Calculated properties

Compound & Symmetry & System & Theory & Remark & Electron effective mass [m0] & experiment \\
\hline
Na3CuO3 & P42/mnm & ε_biax = +1.5% in the (110) plane & PBEsol & doubtful & 2.71 & - \\
boron monophosphide & P-6m2 & under biaxial strain of +2% in the (0001) plane, other dimensions fixed & r²SCAN & - & 0.34 & unstrained BP (zincblende, F-43m): electron mass = 0.67 m_e (300 K) \\
Na2TaNbO6 & R-3 & - & r²SCAN & doubtful & 0.50 & - \\
anti-Ruddlesden-Popper Ca4P2O & - & - & WC & - & 0.27 & - \\
MgSnO2 & Amm2 & - & LDA & - & 0.23 & - \\
YInN2 & R-3m & same cell size and shape as ScInN2 & WC & - & 0.53 & - \\
Li6CdCl8 & Fm-3m & - & PBEsol & - & 0.45 & - \\
scandium orthotantalate & Cmc21 & at p = 5 GPa & PBEsol & doubtful & 1.91 & - \\
Cs4PbCl6 & R-3c & under biaxial strain of -2.4% in the (11-20) plane, other dimensions fixed & PBE & - & 1.13 & - \\
dicesium trisulfide & Cmc21 & - & PBEsol & - & 0.65 & - \\
WMoS2Se2 & Pm & +3% biaxial strain in the (001) plane & PBE+D3(BJ) & - & 0.43 & - \\
BaCaF4 & R-3m & +1.5% biaxial strain in the (11-20) plane & PBE+D3 & - & 0.51 & - \\
W2Mo2S7Se & Pm & ε_biax = -1.5% in the (001) plane & r²SCAN & doubtful & 0.59 & - \\
MgZnO2 & R3m & under biaxial strain of +2.4% in the (0001) plane, other dimensions fixed & PBEsol & - & 0.23 & - \\
GeSiO4 & I-4 & ε_biax = +2.4% in the (110) plane & revTPSS & - & 0.56 & - \\
GaB2N2P & P3m1 & - & SCAN & - & 0.41 & - \\
24R-carborundum & R3m & +2.4% [0001]/[1-100] shear strain & LDA & - & 0.46 & unstrained SiC (α, P63mc): electron mass = 0.6 m_e (averaged effective mass) \\
Hf2SnGeO8 & Cmmm & ε_biax = -0.5% in the (001) plane & PBEsol & - & 0.34 & - \\
W3MoTe8 & P-6m2 & +1.5% biaxial strain in the (0001) plane & LDA & - & 0.79 & - \\
Hf2ZrTiO8 & P-42m & ε_biax = -1.2% in the (001) plane & r²SCAN & - & 2.13 & - \\
KRbInNaCl6 & F-43m & - & r²SCAN & - & 0.46 & - \\
SbFeO3 & R3m & - & r2SCAN+rVV10 & - & 2.71 & - \\
ZnSn3O4 & P4mm & - & rev-vdW-DF2 & - & 0.57 & - \\
B1 magnesium monosulfide & - & ε_biax = -1% in the (001) plane & LDA & - & 0.34 & - \\